First-principles data

1T-HfS2 in P-3m1 | HSE06+D3 | computed min. direct gap 2.850 eV | energy relative to the Fd-3m phase -9.44 meV per atom
orthorhombic Zn₄CdS₂Se₃ in Imm2, biaxially strained by -1% in the (100) plane | HSE06 | maximum first-shell Se–neighbour separation r_max 2.615 Å | (100) out-of-plane strain 0.798 %
Hf3SiC in Cmcm, -1.6% biaxial strain in the (001) plane | PBEsol | cell volume per atom 16 Å³ per atom
Zr4LiC2Bi in P-6m2 | LDA | density of electronic states g(E) within roughly 0.2 eV on either side of the Fermi level 0.569 states/eV per atom
orthorhombic GaCo₅C₂ in Immm | PBEsol | density of electronic states g(E) within roughly 0.4 eV on either side of the Fermi level 0.850 states/eV per atom | maximum site-projected spin moment 0.916 μ_B
InAl4P4Sb in Imm2, on the lattice of InAl4P4As | r²SCAN | elastic Debye temperature θD 408.1 K
tetragonal Ru₂MnAs in P4/mmm, collinear up-up-down state | rVV10 | density of electronic states g(E) within roughly 0.4 eV on either side of the Fermi level 0.794 states/eV per atom | spin polarization P close to the Fermi level 9.30 % | maximum site-projected spin moment 3.203 μ_B
Sr2ZrSnO6 in C2/m | PBEsol | enthalpy of formation -2.9 eV per atom
orthorhombic Al₆NiPtTi₄ in Imm2 | HSE06 | enthalpy of formation -0.6 eV per atom
rhombohedral HfPbS₃ in R-3, +0.75% shear deformation between [11-20] and [0001] | SevenNet-l3i5 (machine-learned potential) | strain energy Es 0.061 meV per atom | shear stress σs 0.103 GPa
tetragonal La₂YO₄Cl in P4/mmm | HSE12s | cell volume per atom 18 Å³ per atom
orthorhombic Mo₂TiWS₈ in Imm2, +2.4% strain applied along the [001] axis | r²SCAN+D3(BJ) | maximum first-shell Mo–neighbour separation r_max 2.435 Å | mean ε_trans -0.438 %
PbZrSn2O7 in P21/m | MACE-MPA-0 (machine-learned potential) | K0 108 GPa
rhombohedral AlCoSc₂O₆ in R3 | mBEEF (remark: doubtful: it includes the strain energy of another functional's geometry) | enthalpy of formation -3.0 eV per atom
cubic Cu₇Rh in Fm-3m | HSE06 | enthalpy of formation 0.0 eV per atom
NiCN2 in P63/mmc | SevenNet-l3i5 (machine-learned potential) | enthalpy of formation 0.3 eV per atom
monoclinic HfZrSe₂Te₂ in P2/m, +3% strain along [100], no Poisson relaxation | HISS | computed band gap Eg 0.2 eV
CrFeIr2 in Pmmm, +1% biaxial strain in the (001) plane | LDA | cell volume per atom 12 Å³ per atom
monoclinic Mg₂CaS₃ in C2/c | PET-OMAD-S (machine-learned potential) | modulus of rigidity (Hill average) 45.66 GPa | Young's modulus E in the Hill approximation 112.1 GPa | maximum phonon frequency at Γ (simulation cell) 324.4 cm^-1 | relative energy vs. Immm ordering -1.169 meV per atom | Hill-averaged Poisson ratio 0.227 | polycrystalline longitudinal sound velocity 6.939 km s⁻¹
orthorhombic Ce₄Pt₃GeIn₂ in Amm2 | HSE06 | computed band gap Eg 0.0 eV
Pt3AlNi4 in Pmm2 | PBEsol | K0 229 GPa
monoclinic PdCaGe in P2₁/c | r²SCAN | computed band gap Eg 0.0 eV
Al2Bi2Se5 in P-3m1 | LDA | density of electronic states g(E) within roughly 0.2 eV on either side of the Fermi level 0.295 states/eV per atom
hexagonal ordered Hf₃Ga₀.₅Al₀.₅ in P-6m2 | PBEsol | density of electronic states g(E) within roughly 0.2 eV on either side of the Fermi level 0.755 states/eV per atom
MgLa2SiO6 in R-3, -3.6% biaxial strain in the (0001) plane | PBEsol | strain energy Es 35.67 meV per atom | average of the two in-plane principal stresses (tension taken as positive) -14.99 GPa
orthorhombic Sr₃GeH₂ in Cmcm | r²SCAN+rVV10 | electron effective mass 0.25 m₀
Sn2Cd3Se3Te2 in R3m | PET-OMat-S (machine-learned potential) | enthalpy of formation -0.4 eV per atom
tetragonal ZnMg₂O₃ in I4/mmm, biaxially strained by +1% in the (100) plane | MACE-MPA-0 (machine-learned potential) | cell volume per atom 10 Å³ per atom
tetragonal Pt₉RuW₂ in P4/mmm | HSE06 | lowest Γ-point phonon frequency excluding acoustic modes (imaginary reported as negative) 60.58 cm^-1
tetragonal Al₄GaN₂As₃ in I-4m2 | SG4 | enthalpy of formation -0.3 eV per atom
trigonal Cu₅NiRh₄ in P3m1 | PBEsol | lattice parameter a 2.607 Å | unit-cell parameter c 21.01 Å | volumetric mass density 10.59 g/cm³ | average nearest-neighbor distance 2.549 Å | shortest Rh–X distance (X in the first shell) 2.537 Å | maximum first-shell Rh–neighbour separation r_max 2.655 Å
monoclinic Ag₃P₁₁ in Cm, biaxially strained by -1.5% in the (001) plane | PBEsol | harmonic average of the effective mass of holes over crystal directions 0.308 m₀ | strain energy Es 3.605 meV per atom | average of the two in-plane principal stresses (tension taken as positive) -1.941 GPa